Relaxed structures from a DFT study of Be on Ga's site next to Ca on Ga's site in GaN (P63mc)

They can include metastable forms and reference structures, such as a clean host or a free molecule. Learned potentials proposed many of the starting structures, and made any amorphous part.

A periodic cell (BeCaGa148N150), relaxed in HSE06:
300
Lattice="15.9242 0 0 -7.9621 13.7908 0 0 0 15.534" pbc="T T T"
Ga -0.001 1.842 0
Ga 3.187 1.843 -0.001
Ga -1.594 4.594 0.003
Ga 1.594 4.599 0.001
Ga 4.779 4.601 0.002
Ga 0.002 7.356 0.008
Ga 3.188 7.353 0.006
Ga 9.562 7.363 0.002
Ga -1.591 10.114 0.01
Ga 1.596 10.11 0
Ga 4.781 10.114 0.006
Ga -6.37 12.878 0.001
Ga -3.184 12.877 0.002
Ga 0.001 12.868 0.002
Ga 3.187 12.867 -0.001
N 6.371 1.836 1.947
N 9.556 1.83 1.947
N 12.74 1.838 1.949
N 11.149 4.595 1.937
N -3.184 7.356 1.946
N 6.373 7.355 1.94
N -4.769 10.119 1.948
N 0 1.841 1.953
N 3.187 1.839 1.953
N -1.593 4.599 1.955
N 1.592 4.597 1.954
N 4.78 4.596 1.959
N 7.966 4.591 1.95
N -0.002 7.353 1.96
N 3.186 7.352 1.963
N 9.561 7.358 1.955
N -1.594 10.109 1.962
N 1.59 10.109 1.953
N 4.78 10.111 1.962
N 7.96 10.119 1.952
N -6.367 12.874 1.955
N -3.183 12.873 1.955
N -0.001 12.865 1.953
N 3.185 12.866 1.951
N 6.37 12.875 1.952
Ga 1.594 0.922 2.588
Ga 4.779 0.921 2.588
Ga 7.961 0.914 2.583
Ga 11.15 0.913 2.582
Ga 14.333 0.919 2.589
Ga 0.001 3.678 2.59
Ga 3.186 3.678 2.587
Ga 6.371 3.673 2.582
Ga 9.558 3.67 2.573
Ga 12.739 3.675 2.583
Ga -1.596 6.437 2.594
Ga 1.594 6.434 2.592
Ga 4.789 6.439 2.591
Ga 7.957 6.435 2.573
Ga 11.152 6.431 2.574
Ga -3.189 9.191 2.595
Ga 0.001 9.192 2.593
Ga 3.186 9.192 2.588
Ga 6.375 9.186 2.591
Ga 9.557 9.208 2.569
Ga 1.594 11.947 2.588
Ga 4.781 11.95 2.587
Ga -4.776 11.955 2.591
Ga -1.594 11.95 2.592
Ga 7.962 11.955 2.588
N 1.593 0.922 4.541
N 4.779 0.918 4.542
N 7.959 0.908 4.535
N 11.153 0.908 4.534
N 14.333 0.919 4.543
N 0 3.679 4.544
N 3.185 3.678 4.539
N 6.373 3.669 4.533
N 9.561 3.659 4.524
N 12.741 3.672 4.536
N 1.591 6.433 4.544
N 7.962 6.428 4.532
N 11.153 6.423 4.522
N -0.002 9.19 4.547
N 3.184 9.192 4.538
N 9.56 9.214 4.509
N -1.596 11.945 4.545
N 1.593 11.945 4.54
N 4.783 11.948 4.538
N -4.776 11.952 4.545
N 7.963 11.956 4.54
N -1.602 6.437 4.555
N 4.793 6.439 4.556
N -3.192 9.182 4.557
N 6.38 9.179 4.557
Ga 7.971 4.58 5.147
Ga 9.562 7.376 5.099
Ga 0.001 1.838 5.178
Ga 3.186 1.84 5.176
Ga 6.372 1.834 5.176
Ga 9.557 1.818 5.161
Ga 12.739 1.833 5.175
Ga -1.594 4.592 5.176
Ga 1.595 4.595 5.18
Ga 4.782 4.591 5.169
Ga 11.144 4.585 5.159
Ga -3.202 7.343 5.192
Ga 6.388 7.346 5.217
Ga -0.001 7.352 5.18
Ga 3.188 7.355 5.173
Ga -4.785 10.116 5.186
Ga -1.595 10.106 5.178
Ga 1.595 10.107 5.18
Ga 4.78 10.108 5.17
Ga 7.973 10.117 5.177
Ga -6.37 12.874 5.178
Ga -3.186 12.872 5.179
Ga 0.001 12.861 5.174
Ga 3.189 12.86 5.174
Ga 6.371 12.869 5.18
N 9.577 7.41 7.013
N -0.001 1.842 7.131
N 3.187 1.838 7.127
N 6.377 1.838 7.133
N 9.557 1.797 7.109
N 12.735 1.839 7.131
N -1.599 4.595 7.134
N 1.594 4.596 7.133
N 4.785 4.579 7.113
N 7.99 4.567 7.101
N 11.134 4.582 7.112
N -0.014 7.348 7.137
N 3.184 7.355 7.116
N -4.785 10.116 7.145
N -1.602 10.099 7.136
N 1.59 10.102 7.133
N 4.774 10.107 7.112
N 7.989 10.125 7.121
N -6.365 12.88 7.128
N -3.185 12.873 7.133
N -0.003 12.854 7.127
N 3.187 12.854 7.125
N 6.37 12.871 7.133
N -3.232 7.329 7.182
N 6.429 7.327 7.226
Ga 9.564 3.619 7.746
Ga 8.106 6.405 7.67
Ga 11.049 6.423 7.729
Ga 1.594 0.924 7.766
Ga 4.779 0.924 7.765
Ga 7.96 0.9 7.761
Ga 11.152 0.896 7.761
Ga 14.331 0.919 7.767
Ga 0 3.678 7.767
Ga 3.191 3.675 7.768
Ga 6.382 3.685 7.754
Ga 12.728 3.68 7.757
Ga -1.609 6.43 7.754
Ga 1.596 6.435 7.767
Ga 4.758 6.411 7.778
Ga -3.202 9.191 7.755
Ga -0.002 9.189 7.767
Ga 3.193 9.187 7.769
Ga 6.385 9.24 7.774
Ga 9.551 9.184 7.812
Ga -1.598 11.946 7.759
Ga 1.594 11.941 7.766
Ga 4.781 11.941 7.771
Ga -4.781 11.957 7.771
Ga 7.969 11.958 7.772
N 8.808 6.264 9.595
N 10.369 6.269 9.603
N 1.592 0.933 9.719
N 4.786 0.934 9.72
N 7.946 0.889 9.714
N 11.16 0.889 9.713
N 14.323 0.94 9.72
N 9.574 3.51 9.691
N -0.017 3.689 9.722
N 3.174 3.654 9.719
N 6.418 3.734 9.715
N 12.697 3.723 9.716
N -1.626 6.434 9.72
N 1.568 6.434 9.718
N 4.667 6.357 9.674
N -3.201 9.215 9.718
N -0.012 9.192 9.725
N 3.188 9.191 9.72
N 6.389 9.377 9.667
N 1.587 11.943 9.721
N -4.777 11.954 9.726
N -1.603 11.954 9.713
N 4.769 11.97 9.719
N 7.985 11.997 9.72
N 9.547 9.122 9.771
Ca 6.683 7.245 10.21
Ga 12.724 1.848 10.349
Ga 11.047 4.549 10.346
Ga 6.368 12.877 10.35
Ga 9.558 1.74 10.366
Ga -0.003 1.845 10.355
Ga 3.182 1.837 10.36
Ga 6.382 1.857 10.35
Ga 8.099 4.508 10.353
Ga -1.612 4.587 10.366
Ga 1.594 4.596 10.353
Ga 4.758 4.597 10.354
Ga 3.201 7.341 10.352
Ga 0.026 7.359 10.363
Ga -4.826 10.111 10.369
Ga -1.577 10.149 10.362
Ga 1.604 10.105 10.358
Ga 4.796 10.121 10.352
Ga 7.977 10.15 10.356
Ga -6.364 12.894 10.361
Ga -3.189 12.881 10.358
Ga -0.006 12.855 10.357
Ga 3.19 12.854 10.359
Ga -2.961 7.522 10.466
Be 9.611 7.538 10.483
N 9.555 7.4 12.215
N -0.002 1.845 12.308
N 3.186 1.843 12.313
N 6.378 1.849 12.302
N 9.555 1.822 12.315
N 12.732 1.848 12.302
N -1.599 4.599 12.311
N 1.591 4.599 12.309
N 4.779 4.596 12.31
N 7.982 4.607 12.292
N 11.136 4.605 12.289
N -3.188 7.363 12.319
N -0.01 7.353 12.312
N 3.184 7.353 12.311
N -4.777 10.131 12.318
N -1.597 10.112 12.31
N 1.589 10.108 12.311
N 4.776 10.116 12.312
N 7.961 10.137 12.316
N -6.368 12.886 12.313
N -3.181 12.88 12.31
N -0.002 12.865 12.31
N 3.183 12.867 12.313
N 6.366 12.882 12.307
N 6.391 7.353 12.447
Ga 1.592 0.929 12.949
Ga 4.781 0.931 12.942
Ga 7.958 0.914 12.948
Ga 11.151 0.91 12.949
Ga 14.328 0.925 12.94
Ga 0.003 3.679 12.946
Ga 3.191 3.684 12.946
Ga 6.376 3.694 12.934
Ga 9.555 3.665 12.949
Ga 12.728 3.684 12.939
Ga 1.603 6.437 12.948
Ga 4.8 6.447 12.948
Ga 11.09 6.455 12.9
Ga 3.194 9.19 12.944
Ga 6.373 9.187 12.949
Ga 9.543 9.197 12.93
Ga 1.594 11.947 12.947
Ga 4.781 11.946 12.945
Ga -4.78 11.969 12.948
Ga 7.96 11.963 12.946
Ga -1.582 6.421 12.969
Ga 7.997 6.466 12.953
Ga -3.199 9.228 12.97
Ga 0.001 9.195 12.952
Ga -1.595 11.958 12.952
N 1.593 0.927 14.901
N 4.78 0.923 14.896
N 7.961 0.915 14.898
N 11.15 0.916 14.899
N 14.331 0.925 14.894
N -0.002 3.682 14.898
N 3.185 3.679 14.901
N 6.376 3.682 14.891
N 9.558 3.67 14.894
N 12.738 3.681 14.89
N -1.594 6.437 14.905
N 1.589 6.438 14.902
N 4.768 6.43 14.916
N 7.99 6.43 14.912
N 11.146 6.442 14.866
N -3.185 9.197 14.905
N -0.003 9.193 14.902
N 3.186 9.193 14.903
N 6.371 9.211 14.916
N 9.556 9.2 14.896
N 1.591 11.95 14.899
N -4.775 11.961 14.9
N -1.594 11.95 14.902
N 4.778 11.954 14.9
N 7.964 11.964 14.901
Ga 6.372 1.844 15.529
Ga 9.556 1.832 15.53
Ga 12.739 1.84 15.53
Ga 7.968 4.598 15.532
Ga 11.146 4.604 15.518
Ga -3.192 7.355 15.527
Ga 6.375 7.358 15.504
Ga -4.783 10.122 15.531
Ga 7.96 10.122 15.532
Ga 6.369 12.876 15.532

A periodic cell (BeCaGa148N150, charge -1, net moment 1 μB), relaxed in HSE06:
300
Lattice="15.9242 0 0 -7.9621 13.7908 0 0 0 15.534" pbc="T T T"
Be 12.706 1.73 0.028
Ga 4.789 4.599 0.003
Ga 7.937 4.599 0.004
Ga 11.056 4.571 0.017
Ga -3.178 7.394 -0.001
Ga 3.182 7.357 -0.001
Ga 6.37 7.362 0
Ga 9.559 7.352 -0.001
Ga -4.786 10.125 0.004
Ga 1.608 10.137 0.002
Ga 4.78 10.122 0
Ga 7.954 10.123 -0.001
Ga -6.37 12.859 0.003
Ga -3.185 12.872 -0.002
Ga 3.21 12.904 0
N 12.739 1.838 1.836
N 0.005 1.836 1.954
N 3.185 1.838 1.952
N 6.371 1.839 1.953
N 9.554 1.84 1.951
N 1.599 4.597 1.957
N 4.782 4.599 1.958
N 7.958 4.599 1.956
N 11.143 4.594 1.954
N -3.187 7.361 1.957
N 0.001 7.361 1.957
N 3.186 7.357 1.954
N 6.371 7.357 1.954
N 9.557 7.353 1.953
N -4.78 10.115 1.958
N -1.592 10.114 1.953
N 1.596 10.12 1.956
N 4.779 10.113 1.953
N 7.962 10.114 1.953
N -6.368 12.867 1.957
N -3.185 12.871 1.953
N 0 12.872 1.952
N 3.187 12.872 1.952
N 6.37 12.872 1.951
N -1.599 4.592 2.136
Ga 11.182 0.94 2.544
Ga 14.303 0.943 2.541
Ga 1.586 0.92 2.585
Ga 4.776 0.92 2.584
Ga 7.968 0.92 2.583
Ga 12.741 3.634 2.592
Ga -0.002 3.677 2.606
Ga 3.183 3.678 2.588
Ga 6.368 3.676 2.591
Ga 9.551 3.672 2.591
Ga -1.592 6.428 2.609
Ga 1.588 6.433 2.585
Ga 4.776 6.437 2.588
Ga 7.963 6.437 2.588
Ga 11.156 6.433 2.589
Ga -3.185 9.194 2.59
Ga 0.003 9.194 2.587
Ga 3.186 9.196 2.587
Ga 6.369 9.197 2.588
Ga 9.553 9.194 2.587
Ga -4.778 11.953 2.591
Ga -1.591 11.952 2.586
Ga 1.598 11.959 2.585
Ga 4.78 11.957 2.581
Ga 7.957 11.958 2.583
N 1.594 0.915 4.542
N 4.778 0.919 4.54
N 7.961 0.919 4.538
N 11.149 0.919 4.521
N 14.326 0.923 4.523
N 3.188 3.677 4.545
N 6.369 3.676 4.544
N 9.548 3.678 4.542
N 1.592 6.436 4.546
N 4.778 6.436 4.543
N 7.961 6.436 4.542
N 11.147 6.434 4.546
N -3.187 9.197 4.546
N 0.002 9.198 4.544
N 3.185 9.195 4.542
N 6.369 9.194 4.542
N 9.553 9.193 4.542
N 4.777 11.95 4.537
N -4.777 11.952 4.545
N -1.593 11.953 4.541
N 1.591 11.953 4.54
N 7.962 11.951 4.539
N 0.017 3.668 4.569
N 12.718 3.661 4.56
N -1.594 6.455 4.572
Ga -1.596 4.593 5.145
Ga -0.004 1.833 5.172
Ga 3.183 1.837 5.174
Ga 6.37 1.837 5.175
Ga 9.56 1.834 5.163
Ga 12.736 1.831 5.178
Ga 1.594 4.595 5.185
Ga 4.776 4.597 5.176
Ga 7.96 4.597 5.177
Ga 11.144 4.592 5.18
Ga -3.185 7.358 5.186
Ga 0 7.358 5.185
Ga 3.183 7.356 5.174
Ga 6.369 7.356 5.177
Ga 9.555 7.354 5.175
Ga -4.779 10.114 5.177
Ga -1.592 10.114 5.176
Ga 1.593 10.116 5.175
Ga 4.777 10.116 5.175
Ga 7.961 10.115 5.176
Ga -6.372 12.871 5.175
Ga -3.185 12.872 5.176
Ga 0 12.872 5.174
Ga 3.186 12.876 5.162
Ga 6.368 12.878 5.16
N -0.001 1.835 7.131
N 3.185 1.837 7.129
N 6.368 1.837 7.13
N 9.551 1.836 7.12
N 12.736 1.834 7.134
N -1.596 4.595 7.121
N 1.593 4.597 7.141
N 4.776 4.597 7.13
N 7.959 4.597 7.13
N 11.142 4.596 7.136
N -3.188 7.356 7.141
N 0 7.356 7.141
N 3.186 7.357 7.129
N 6.368 7.356 7.131
N 9.551 7.356 7.129
N -4.78 10.113 7.131
N -1.594 10.114 7.13
N 1.592 10.114 7.129
N 4.777 10.114 7.13
N 7.961 10.113 7.13
N -6.372 12.869 7.13
N -3.186 12.871 7.131
N -0.001 12.871 7.129
N 3.184 12.869 7.12
N 6.368 12.868 7.118
Ga 1.59 0.918 7.764
Ga 4.775 0.919 7.767
Ga 7.962 0.919 7.764
Ga 11.142 0.915 7.756
Ga 14.332 0.913 7.756
Ga -0.009 3.677 7.765
Ga 3.184 3.675 7.765
Ga 6.367 3.676 7.765
Ga 9.55 3.672 7.761
Ga 12.742 3.678 7.761
Ga -1.594 6.426 7.767
Ga 1.594 6.437 7.765
Ga 4.776 6.436 7.766
Ga 7.96 6.436 7.765
Ga 11.142 6.436 7.764
Ga -3.186 9.196 7.766
Ga -0.001 9.196 7.766
Ga 3.184 9.195 7.765
Ga 6.368 9.195 7.766
Ga 9.552 9.194 7.766
Ga -4.78 11.952 7.765
Ga -1.593 11.952 7.767
Ga 1.594 11.953 7.763
Ga 4.777 11.955 7.762
Ga 7.958 11.953 7.764
N 1.592 0.917 9.716
N 4.775 0.918 9.72
N 7.961 0.918 9.719
N 11.136 0.912 9.703
N 14.332 0.91 9.701
N -0.009 3.676 9.728
N 3.186 3.673 9.715
N 6.366 3.675 9.717
N 9.545 3.67 9.714
N 12.737 3.676 9.722
N -1.595 6.426 9.729
N 1.595 6.438 9.713
N 4.776 6.436 9.718
N 7.959 6.436 9.719
N 11.139 6.437 9.714
N -3.186 9.197 9.717
N -0.001 9.197 9.717
N 3.184 9.194 9.718
N 6.368 9.194 9.719
N 9.551 9.194 9.72
N -4.779 11.952 9.718
N -1.594 11.952 9.72
N 1.592 11.952 9.717
N 4.776 11.954 9.718
N 7.958 11.952 9.718
Ga 12.737 1.819 10.324
Ga 1.594 4.598 10.344
Ga 11.135 4.596 10.336
Ga -3.191 7.356 10.347
Ga 0.003 7.356 10.348
Ga -0.008 1.827 10.354
Ga 3.18 1.837 10.359
Ga 6.368 1.837 10.356
Ga 9.556 1.832 10.36
Ga -1.598 4.59 10.387
Ga 4.774 4.596 10.355
Ga 7.956 4.595 10.351
Ga 3.184 7.356 10.358
Ga 6.367 7.356 10.356
Ga 9.551 7.355 10.358
Ga -4.779 10.114 10.356
Ga -1.593 10.112 10.358
Ga 1.592 10.115 10.357
Ga 4.775 10.116 10.355
Ga 7.96 10.116 10.357
Ga -6.373 12.871 10.356
Ga -3.187 12.87 10.357
Ga 0 12.87 10.356
Ga 3.183 12.873 10.36
Ga 6.367 12.875 10.365
N -0.012 1.811 12.294
N 3.18 1.837 12.31
N 6.37 1.837 12.309
N 9.561 1.832 12.313
N 12.731 1.803 12.254
N 1.606 4.605 12.284
N 4.777 4.599 12.305
N 7.951 4.599 12.302
N 11.121 4.597 12.287
N -3.203 7.363 12.289
N 0.011 7.362 12.289
N 3.186 7.358 12.309
N 6.368 7.357 12.309
N 9.552 7.354 12.312
N -4.782 10.115 12.306
N -1.594 10.111 12.31
N 1.595 10.118 12.307
N 4.777 10.114 12.307
N 7.96 10.115 12.31
N -6.371 12.865 12.305
N -3.186 12.87 12.309
N 0 12.87 12.308
N 3.185 12.874 12.311
N 6.366 12.878 12.316
N -1.613 4.581 12.38
Ga 4.774 0.919 12.948
Ga 7.966 0.917 12.949
Ga 0.047 3.644 12.94
Ga 12.681 3.614 12.872
Ga 3.185 3.679 12.949
Ga 6.363 3.676 12.944
Ga 9.535 3.672 12.936
Ga 1.59 6.434 12.946
Ga 4.775 6.436 12.946
Ga 7.959 6.435 12.945
Ga 11.148 6.43 12.94
Ga -1.595 6.48 12.946
Ga -3.19 9.196 12.948
Ga 3.185 9.196 12.947
Ga 6.368 9.196 12.945
Ga 9.552 9.196 12.946
Ga -4.781 11.952 12.946
Ga -1.592 11.951 12.947
Ga 1.597 11.956 12.948
Ga 4.777 11.955 12.948
Ga 1.583 0.913 12.951
Ga 11.164 0.919 12.983
Ga 14.307 0.931 12.994
Ga 0.004 9.196 12.951
Ga 7.956 11.959 12.95
N 12.386 3.331 14.81
N 0.2 3.56 14.826
N -1.594 6.629 14.839
N 1.604 0.88 14.898
N 4.782 0.918 14.899
N 7.974 0.921 14.899
N 11.218 0.957 14.926
N 14.237 0.982 14.939
N 3.231 3.676 14.897
N 6.368 3.674 14.895
N 9.497 3.667 14.887
N 1.596 6.436 14.898
N 4.782 6.44 14.9
N 7.961 6.437 14.899
N 11.159 6.41 14.9
N -3.206 9.231 14.897
N 0.025 9.235 14.899
N 3.191 9.199 14.899
N 6.37 9.196 14.897
N 9.55 9.193 14.9
N -4.777 11.952 14.897
N -1.589 11.959 14.898
N 1.61 11.976 14.899
N 4.78 11.952 14.897
N 7.948 11.962 14.902
Ca -1.707 4.478 15.437
Ga -0.007 1.806 15.524
Ga 3.177 1.837 15.527
Ga 6.377 1.836 15.532
Ga 9.593 1.826 15.529
Ga 1.621 4.579 15.529
Ga 0 7.382 15.529
Ga -1.589 10.117 15.529
Ga 0.007 12.875 15.532
Ga 6.349 12.924 15.528

A periodic cell (BeCaGa148N150, charge -2), relaxed in HSE06:
300
Lattice="15.9242 0 0 -7.9621 13.7908 0 0 0 15.534" pbc="T T T"
Ga 0.002 1.84 0.008
Ga 6.37 1.839 0
Ga 12.737 1.84 0.008
Ga 1.592 4.599 0.006
Ga 4.777 4.599 -0.001
Ga 7.962 4.599 -0.001
Ga 11.147 4.599 0.006
Ga -3.185 7.36 0.002
Ga 0 7.36 0.002
Ga 6.37 7.355 0.001
Ga 4.776 10.113 0.001
Ga 7.963 10.113 0.001
Ga -6.369 12.871 0
Ga -3.184 12.872 0
Ga -0.001 12.872 0
Ga 3.184 12.871 0
N -1.593 4.597 1.936
N 3.184 7.356 1.95
N 9.555 7.356 1.95
N -1.593 10.113 1.949
N 0.001 1.839 1.961
N 3.186 1.839 1.951
N 6.37 1.839 1.954
N 9.553 1.839 1.951
N 12.738 1.839 1.961
N 1.593 4.6 1.96
N 4.778 4.599 1.953
N 7.961 4.599 1.953
N 11.147 4.6 1.96
N -3.186 7.358 1.951
N 0.001 7.358 1.951
N 6.37 7.356 1.955
N -4.776 10.113 1.952
N 1.591 10.113 1.952
N 4.777 10.113 1.954
N 7.962 10.113 1.954
N -6.369 12.87 1.954
N -3.184 12.872 1.953
N -0.001 12.872 1.953
N 3.184 12.87 1.954
N 6.37 12.868 1.951
Ga 1.593 0.921 2.59
Ga 4.776 0.92 2.592
Ga 7.963 0.92 2.592
Ga 11.147 0.92 2.59
Ga 14.332 0.918 2.589
Ga -0.012 3.687 2.599
Ga 3.183 3.679 2.589
Ga 6.37 3.68 2.59
Ga 9.556 3.679 2.589
Ga 12.751 3.687 2.599
Ga -1.593 6.429 2.59
Ga 1.587 6.441 2.596
Ga 4.774 6.438 2.592
Ga 7.965 6.438 2.592
Ga 11.152 6.441 2.596
Ga -3.182 9.189 2.597
Ga -0.003 9.189 2.597
Ga 3.182 9.192 2.591
Ga 6.37 9.194 2.592
Ga 9.557 9.192 2.591
Ga -4.776 11.949 2.591
Ga -1.593 11.948 2.591
Ga 1.591 11.949 2.591
Ga 4.777 11.952 2.591
Ga 7.962 11.952 2.591
N 1.596 0.918 4.538
N 4.777 0.92 4.543
N 7.962 0.92 4.543
N 11.143 0.918 4.538
N 14.332 0.913 4.533
N 3.189 3.676 4.536
N 6.37 3.679 4.541
N 9.55 3.676 4.536
N -1.593 6.429 4.525
N 1.586 6.444 4.539
N 4.775 6.439 4.543
N 7.965 6.439 4.543
N 11.153 6.444 4.539
N -3.182 9.191 4.542
N -0.003 9.191 4.542
N 3.184 9.194 4.541
N 6.37 9.194 4.544
N 9.556 9.194 4.541
N -4.776 11.95 4.542
N 1.591 11.95 4.542
N -1.593 11.953 4.541
N 4.777 11.951 4.542
N 7.962 11.951 4.542
N -0.011 3.687 4.552
N 12.751 3.687 4.552
Ga -0.003 1.843 5.171
Ga 3.182 1.842 5.182
Ga 6.37 1.84 5.181
Ga 9.557 1.842 5.182
Ga 12.743 1.843 5.171
Ga 1.591 4.604 5.171
Ga 4.775 4.599 5.18
Ga 7.964 4.599 5.18
Ga 11.148 4.604 5.171
Ga -3.161 7.344 5.218
Ga -0.024 7.344 5.218
Ga 3.172 7.353 5.187
Ga 6.37 7.354 5.182
Ga 9.567 7.353 5.187
Ga -4.769 10.106 5.184
Ga -1.593 10.109 5.186
Ga 1.584 10.106 5.184
Ga 4.774 10.112 5.181
Ga 7.966 10.112 5.181
Ga -6.368 12.871 5.181
Ga -3.185 12.87 5.181
Ga -0.001 12.87 5.181
Ga 3.183 12.871 5.181
Ga 6.37 12.873 5.182
Ga -1.593 4.629 5.274
N 0 1.824 7.106
N 3.185 1.841 7.132
N 6.37 1.841 7.132
N 9.554 1.841 7.132
N 12.739 1.824 7.106
N 1.613 4.607 7.103
N 4.781 4.6 7.128
N 7.958 4.6 7.128
N 11.126 4.607 7.103
N -3.109 7.325 7.139
N -0.076 7.325 7.139
N 3.168 7.352 7.136
N 6.37 7.353 7.134
N 9.571 7.352 7.136
N -4.768 10.106 7.13
N -1.593 10.121 7.13
N 1.583 10.106 7.13
N 4.775 10.11 7.133
N 7.965 10.11 7.133
N -6.366 12.866 7.129
N -3.185 12.874 7.131
N 0 12.874 7.131
N 3.181 12.866 7.129
N 6.37 12.866 7.133
N -1.593 4.681 7.222
Ga 0.011 3.691 7.744
Ga 12.728 3.691 7.744
Ga 1.586 0.922 7.77
Ga 4.775 0.921 7.769
Ga 7.965 0.921 7.769
Ga 11.153 0.922 7.77
Ga 14.332 0.929 7.762
Ga 3.179 3.687 7.77
Ga 6.37 3.683 7.768
Ga 9.56 3.687 7.769
Ga 1.524 6.44 7.757
Ga 4.764 6.438 7.767
Ga 7.976 6.438 7.767
Ga 11.216 6.439 7.757
Be -1.593 6.567 7.789
Ga -3.162 9.148 7.766
Ga -0.024 9.148 7.766
Ga 3.173 9.189 7.766
Ga 6.37 9.192 7.766
Ga 9.566 9.189 7.766
Ga -4.773 11.941 7.767
Ga -1.593 11.946 7.769
Ga 1.588 11.941 7.767
Ga 4.775 11.951 7.768
Ga 7.964 11.951 7.768
N -1.593 6.752 9.483
N 0.237 3.542 9.628
N 12.503 3.542 9.628
N 1.623 0.872 9.719
N 4.783 0.919 9.721
N 7.956 0.919 9.721
N 11.117 0.872 9.719
N 14.332 0.917 9.719
N 3.244 3.676 9.719
N 6.37 3.678 9.72
N 9.495 3.676 9.719
N 1.589 6.437 9.718
N 4.779 6.442 9.722
N 7.96 6.442 9.722
N 11.15 6.437 9.718
N 3.19 9.197 9.721
N 6.37 9.195 9.72
N 9.549 9.197 9.721
N -3.213 9.258 9.717
N 0.028 9.258 9.717
N 4.779 11.946 9.722
N 7.961 11.946 9.722
N -4.777 11.956 9.719
N -1.593 11.966 9.721
N 1.592 11.956 9.719
Ca -1.593 4.665 10.196
Ga 0.036 1.819 10.341
Ga 3.185 1.84 10.347
Ga 9.554 1.84 10.347
Ga 12.703 1.819 10.341
Ga 1.633 4.58 10.337
Ga 11.106 4.58 10.337
Ga -3.152 7.397 10.294
Ga -0.033 7.397 10.294
Ga 3.171 7.352 10.347
Ga 9.568 7.352 10.347
Ga -1.593 10.118 10.34
Ga 6.37 1.841 10.353
Ga 4.794 4.603 10.358
Ga 7.945 4.603 10.358
Ga 6.37 7.358 10.353
Ga -4.786 10.127 10.355
Ga 1.601 10.127 10.355
Ga 4.778 10.11 10.355
Ga 7.961 10.11 10.355
Ga -6.363 12.856 10.358
Ga -3.186 12.872 10.352
Ga 0.001 12.872 10.352
Ga 3.178 12.856 10.358
Ga 6.37 12.876 10.352
N 0.005 1.832 12.309
N 3.186 1.839 12.309
N 6.37 1.841 12.311
N 9.554 1.839 12.309
N 12.735 1.832 12.309
N 1.6 4.596 12.306
N 4.782 4.6 12.315
N 7.957 4.6 12.315
N 11.139 4.596 12.306
N -3.18 7.36 12.286
N -0.005 7.36 12.286
N 3.185 7.357 12.307
N 6.37 7.357 12.31
N 9.554 7.357 12.307
N -4.782 10.118 12.313
N -1.593 10.118 12.304
N 1.597 10.118 12.313
N 4.779 10.113 12.311
N 7.961 10.113 12.311
N -6.369 12.866 12.315
N -3.186 12.873 12.311
N 0.001 12.873 12.311
N 3.184 12.866 12.315
N 6.37 12.87 12.311
N -1.593 4.6 12.481
Ga 1.59 0.92 12.943
Ga 4.776 0.921 12.941
Ga 7.964 0.921 12.941
Ga 11.149 0.92 12.943
Ga 14.332 0.927 12.937
Ga 3.182 3.681 12.942
Ga 6.37 3.679 12.948
Ga 9.557 3.681 12.942
Ga 1.578 6.436 12.923
Ga 4.774 6.439 12.942
Ga 7.965 6.439 12.942
Ga 11.161 6.436 12.923
Ga -3.184 9.187 12.929
Ga -0.002 9.187 12.929
Ga 3.183 9.192 12.942
Ga 6.37 9.194 12.945
Ga 9.556 9.192 12.942
Ga -1.593 11.95 12.94
Ga -4.777 11.951 12.947
Ga 1.592 11.951 12.947
Ga 4.778 11.952 12.944
Ga 7.961 11.952 12.944
Ga -0.006 3.682 12.954
Ga 12.745 3.682 12.954
Ga -1.593 6.436 12.956
N 1.595 0.916 14.901
N 4.778 0.92 14.898
N 7.961 0.92 14.898
N 11.144 0.916 14.901
N 14.332 0.92 14.9
N 0.018 3.667 14.921
N 3.189 3.679 14.901
N 6.37 3.678 14.902
N 9.55 3.679 14.901
N 12.721 3.667 14.921
N 1.59 6.437 14.89
N 4.778 6.438 14.899
N 7.962 6.438 14.899
N 11.149 6.437 14.89
N -1.593 6.458 14.921
N -3.186 9.198 14.891
N 0.001 9.198 14.891
N 3.185 9.195 14.898
N 6.37 9.194 14.9
N 9.554 9.195 14.898
N -4.776 11.953 14.902
N -1.593 11.954 14.897
N 1.591 11.953 14.902
N 4.777 11.951 14.9
N 7.962 11.951 14.9
Ga 3.184 1.84 15.532
Ga 9.555 1.84 15.532
Ga -1.593 4.598 15.503
Ga 3.179 7.353 15.53
Ga 9.56 7.353 15.53
Ga -4.774 10.112 15.532
Ga -1.593 10.11 15.529
Ga 1.589 10.112 15.532
Ga 6.37 12.874 15.532
